First-principles data

Q: What does PBEsol, from the optical spectrum give for neodymium bismuth oxide (Nd2BiO2) [I4/mmm, No. 139] (wavelength: 633, thickness: 10)?
A: The intraband plasma energy ħω_p is 4.29 eV.

Q: What does r²SCAN, from the optical spectrum give for tantalum chromium carbide (Ta2Cr2C3) [R-3m, No. 166]?
A: The intraband plasma energy ħω_p is 1.87 eV.

Task: estimate the r²SCAN, from the optical spectrum result for titanium rhenium silicide (TiReSi) [P-62m, No. 189].
Answer: intraband plasma energy ħω_p 2.28 eV

Task: estimate the r²SCAN, from the optical spectrum result for intermetallic SrPtSn [Pnma, No. 62] (wavelength: 827, thickness: 10).
Answer: intraband plasma energy ħω_p 3.47 eV

Q: What does r²SCAN, from the optical spectrum give for intermetallic TiCo3Ga2 [P-3m1, No. 164]?
A: The intraband plasma energy ħω_p is 2.97 eV.

Task: estimate the r²SCAN, from the optical spectrum result for intermetallic La3Pt4In7 [C2/m, No. 12].
Answer: intraband plasma energy ħω_p 3.15 eV

Q: What does r²SCAN, from the optical spectrum give for intermetallic LaCu3Al2 [Cmmm, No. 65]?
A: The intraband plasma energy ħω_p is 5.00 eV.

Task: estimate the r²SCAN, from the optical spectrum result for intermetallic PrPdGa3 [I-4m2, No. 119].
Answer: intraband plasma energy ħω_p 5.16 eV

Task: estimate the PBEsol, from the optical spectrum result for Li6Sr5 [Cmmm] (wavelength: 555, thickness: 10).
Answer: intraband plasma energy ħω_p 3.44 eV

Q: What does r²SCAN, from the optical spectrum give for Au2Cd3 [P-3m1] (wavelength: 248, thickness: 10)?
A: The intraband plasma energy ħω_p is 7.45 eV.

Q: What does PBEsol, from the optical spectrum give for V2AlB6 [P6/mmm] (wavelength: 633, thickness: 10)?
A: The intraband plasma energy ħω_p is 4.00 eV.

Q: What does PBEsol, from the optical spectrum give for intermetallic Zr5AlSn2 [I4/mcm, No. 140] (wavelength: 633, thickness: 10)?
A: The intraband plasma energy ħω_p is 2.37 eV.

Q: What does r²SCAN, from the optical spectrum give for intermetallic Fe3Co7 [C2/m, No. 12]?
A: The intraband plasma energy ħω_p is 7.32 eV.

Task: estimate the r²SCAN, from the optical spectrum result for magnesium titanium nitride (MgTi3N4) [Cmmm, No. 65].
Answer: intraband plasma energy ħω_p 5.10 eV

Q: What does PBEsol, from the optical spectrum give for ruthenium silicide (Ru3Si7) [Im-3m, No. 229] (wavelength: 555, thickness: 200)?
A: The intraband plasma energy ħω_p is 2.94 eV.

Task: estimate the r²SCAN, from the optical spectrum result for TiMo [Cmmm].
Answer: intraband plasma energy ħω_p 6.99 eV

Task: estimate the r²SCAN, from the optical spectrum result for Sc3AsTe2 [C2/m].
Answer: intraband plasma energy ħω_p 3.13 eV

Task: estimate the r²SCAN, from the optical spectrum result for zirconium sulfide (Zr21S8) [I4/m, No. 87].
Answer: intraband plasma energy ħω_p 2.14 eV

Task: estimate the r²SCAN+rVV10, from the optical spectrum result for manganese carbide (Mn5C2) [C2/c, No. 15].
Answer: intraband plasma energy ħω_p 2.05 eV

Q: What does r²SCAN, from the optical spectrum give for intermetallic Ho6Cu16Al7 [Fm-3m, No. 225]?
A: The intraband plasma energy ħω_p is 2.33 eV.

Q: What does r²SCAN+rVV10, from the optical spectrum give for calcium indium nitride (Ca2InN) [Cmcm, No. 63]?
A: The intraband plasma energy ħω_p is 2.84 eV.

Q: What does r²SCAN+U, from the optical spectrum give for lithium nickel oxide (LiNi4O5) [I4/m, No. 87] (wavelength: 633, thickness: 10)?
A: The intraband plasma energy ħω_p is 1.77 eV.

Task: estimate the r²SCAN, from the optical spectrum result for barium indium germanide (BaIn2Ge2) [P-3m1, No. 164].
Answer: intraband plasma energy ħω_p 1.70 eV

Q: What does r²SCAN+rVV10, from the optical spectrum give for Ti4CN [Imma]?
A: The intraband plasma energy ħω_p is 2.89 eV.

Task: estimate the r²SCAN+rVV10, from the optical spectrum result for yttrium palladium antimonide (Y2PdSb2) [P-4m2, No. 115].
Answer: intraband plasma energy ħω_p 2.07 eV

Q: What does r²SCAN+rVV10, from the optical spectrum give for Y2GeO2 [I4/mmm, No. 139]?
A: The intraband plasma energy ħω_p is 4.84 eV.

Q: What does PBEsol, from the optical spectrum give for titanium zinc oxide (Ti4Zn2O) [C2/m, No. 12] (wavelength: 555, thickness: 200)?
A: The intraband plasma energy ħω_p is 3.18 eV.

Q: What does r²SCAN+rVV10, from the optical spectrum give for L10 PtNi [P4/mmm, No. 123]?
A: The intraband plasma energy ħω_p is 7.35 eV.

Q: What does r²SCAN, from the optical spectrum give for strontium zinc germanide (Sr2Zn3Ge) [Cm, No. 8] (wavelength: 1000, thickness: 10)?
A: The intraband plasma energy ħω_p is 3.35 eV.

Task: estimate the r²SCAN, from the optical spectrum result for CrB-type SrSi.
Answer: intraband plasma energy ħω_p 2.28 eV

Task: estimate the r²SCAN+rVV10, from the optical spectrum result for Sc4Sb3Te [P63/mmc, No. 194].
Answer: intraband plasma energy ħω_p 2.80 eV

Q: What does r²SCAN, from the optical spectrum give for NdAu6Si2 [P4/mmm]?
A: The intraband plasma energy ħω_p is 5.35 eV.